Simulation summary

With transition-state theory on r²SCAN+rVV10, we obtain for the reaction Mo(CO)6 → Mo(CO)5* + CO* at a full inhibitor layer of butanethiol (bound by BuSH → C4H9S* + ½ H2; 5.6 per nm²), less one molecule per cell, on clean TiN(100) (lateral cell area 1.78 nm², under 10 Pa of gas) (remark: not checked against measurements; a structure isn't fully relaxed; from a constrained structure, not a true saddle; the reference layer relaxed to a lower form; with estimated vibrations) a log10(ν / s⁻¹) of the reaction out of the adsorbed state at 250 °C of 10.6 and a common logarithm of the forward reaction rate coefficient (per second, from the adsorbed state) at 250 °C of -14.0. With transition-state theory on r²SCAN+rVV10, we obtain for the reaction Hf(MeCp)2Me2 → Hf(MeCp)2Me* + Me* (Hf(MeCp)2Me2 = dimethylbis(methylcyclopentadienyl)hafnium) on Mo(110) (clean surface) (lateral cell area 1.12 nm², under 10 Pa of gas) (remark: this method missed its lab check on sticking probabilities; from a constrained structure, not a true saddle; the adsorbed molecule has a nearly broken bond; with estimated vibrations) a log10(ν / s⁻¹) of the reaction out of the adsorbed state at 250 °C of 13.5 and a common logarithm of the forward reaction rate coefficient (per second, from the adsorbed state) at 250 °C of 4.0. With transition-state theory on r²SCAN+rVV10, we obtain for the reaction Mo(CO)6 → MoC6O6* (in which its C bonds to the surface's O) on monoclinic HfO₂(001) (aminated, bridging NH₂: 3.8 nm⁻², bridging OH: 3.8 nm⁻²) (lateral cell area 1.06 nm², under 10 Pa of gas) (remark: this method missed its lab check on sticking probabilities; the slab has a lower form; with estimated vibrations) a log10(ν / s⁻¹) of the reaction out of the adsorbed state at 250 °C of 11.6 and a common logarithm of the forward reaction rate coefficient (per second, from the adsorbed state) at 250 °C of 6.7. Calculations on the reaction HfCp(NMe2)3 → C11H22HfN3* + H* (by C-H scission; HfCp(NMe2)3 = (cyclopentadienyl)tris(dimethylamido)hafnium) at a full inhibitor layer of 1-octanethiol (bound by OctSH → C8H17S* + ½ H2; 6.1 per nm²) on bare W(110) (1.48 nm² cell, gas at 10 Pa) with transition-state theory on r²SCAN+rVV10 (remark: not checked against measurements; from a constrained structure, not a true saddle; the inhibitors move aside, over an unknown barrier; with estimated vibrations) yield a log10(ν / s⁻¹) of the reaction out of the adsorbed state at 250 °C of 8.2 and a common logarithm of the forward reaction rate coefficient (per second, from the adsorbed state) at 250 °C of -116.1. With transition-state theory on r²SCAN+rVV10, we obtain for the reaction Ru(tmm)(CO)3 → Ru(tmm)(CO)2* + CO* (Ru(tmm)(CO)3 = tricarbonyl(trimethylenemethane)ruthenium) at a full inhibitor layer of benzotriazole (bound by benzotriazole → C6H4N3* + ½ H2; 4.7 per nm²) on Cu(111) (clean surface) (lateral cell area 1.48 nm², under 10 Pa of gas) (remark: not checked against measurements; a surface atom is drawn up, over an unknown barrier; from a constrained structure, not a true saddle; with estimated vibrations) a log10(ν / s⁻¹) of the reaction out of the adsorbed state at 250 °C of 12.6, a common logarithm of the forward reaction rate coefficient (per second, from the adsorbed state) at 250 °C of -17.3 and a log10 of the reaction probability per surface collision at 250 °C of -31.6. Calculations on the reaction O-H* + SiH2I2 → O-SiHI2* + H2 at a full inhibitor layer of (dimethylamino)trimethylsilane (bound by SiMe3(NMe2) + H* → SiC3H9* + C2H7N; 2.8 per nm²), less one molecule per cell, on amorphous SiO₂ with 4.1 OH per 100 Å² of surface (lateral cell area 1.45 nm², under 10 Pa of gas) with transition-state theory on r²SCAN+rVV10 (remark: not checked against measurements; a higher saddle may lie on the way; an unconfirmed saddle; one patch of a glass that a learned potential made; the slab has a lower form; with estimated vibrations) yield a log10(ν / s⁻¹) of the reaction out of the adsorbed state at 400 °C of 12.0 and a common logarithm of the forward reaction rate coefficient (per second, from the adsorbed state) at 400 °C of -0.9.